{"compound": "Bi4GeTe7", "space_group": "P-3m1", "system": "+3.6% [11-20] uniaxial strain", "method": "GFN1-xTB (tight binding)", "atomic volume [Å³ per atom]": 29.1}
{"compound": "Ag2AsCa2Sb", "space_group": "Pmm2", "method": "revTPSS", "N(E) within ~0.2 eV of EF [states/eV per atom]": 0.326}
{"compound": "ordered W0.5Mo0.5Te2", "space_group": "P-6m2", "system": "biaxial ε∥ = +0.5%, (0001) plane", "method": "rev-vdW-DF2", "lowest optical phonon frequency at Γ (imaginary shown as negative) [cm⁻¹]": 23.66}
{"compound": "P4STi2", "space_group": "P-6m2", "method": "PET-MAD-S 1.6 (machine-learned potential)", "formation energy from the elements [eV/atom]": -0.19}